Calculated properties

At the PET-OMAD-S (machine-learned potential) level, In4PAs2Sb (I-4) shows a second-order elastic constant C44 of 33.06 GPa, a Hill-averaged Poisson ratio of 0.298, an empirical Vickers hardness estimate of 3.732 GPa, a longitudinal sound speed in the polycrystalline material of 3.963 km s⁻¹, a polycrystalline transverse sound velocity of 2.127 km s⁻¹ and a Debye characteristic temperature from elastic data of 230.3 K.
According to DFT-PBEsol, the indium iron cobalt nitride In₂FeCo₉N₃ (P-3m1) has a V/N of 11 Å³/atom.
At the hybrid DFT (HSE06) level, the Sr-Al-Zn compound SrAl₆Zn₄ (P-6m2) (remark: doubtful) shows a N(E) within ~0.4 eV of EF of 0.310 states/eV per atom.
According to PET-OMAD-S (machine-learned potential), LaLiGa (P63/mmc) has a lowest q = 0 optical phonon frequency ν_opt (minus sign if imaginary) of 43.89 cm^-1.
At the hybrid DFT (HSE06) level, Cu₂Ni₂TeO₆ (C2/m) shows a V/N of 11 Å³/atom.
According to DFT-PBEsol, Nb3Ta2W3 (Immm) has a heat of formation of 0.0 eV atom⁻¹.
According to DFT (LDA), the Mg-Rh-Co-Ga compound MgRh₄CoGa₂ (P4/mmm) (+2.4% shear deformation between [001] and [110]) has a N(E) within ~0.2 eV of EF of 0.807 states/eV per atom, a spin polarization near the Fermi level of -53.73 %, a max. atomic spin moment ms of 1.923 μB, a strain energy of 2.845 meV atom⁻¹ and a shearing stress of 2.920 GPa.
According to BEEF-vdW, TiCuAgF8 (P3m1) (at 12 GPa) (remark: doubtful) has a net magnetization of 0.0 μB/atom.
At the SOGGA11-X level, the barium nickel oxide Ba₃NiO₄ (R-3c) (uniaxial strain ε = +2% along [0001]) shows a max. atomic spin moment ms of 1.573 μB.
At the HISS level, YMn₃Al₃GaO₁₂ (R-3) (120-degree spin ordering) shows a net magnetization of 0.0 μB/atom.
According to DFT (r2SCAN), the Ir-Rh-Pt-Al compound Ir₃Rh₃Pt₂Al₈ (C2/m) has a N(E) within ~0.4 eV of EF of 0.258 states/eV per atom and a ΔE relative to the Fmm2 ordered structure (57% unlike pairs) of -5.344 meV atom⁻¹.
At the MS2 level, the magnesium copper titanium telluride MgCu₂TiTe₄ (I-4) shows a V/N of 28 Å³/atom.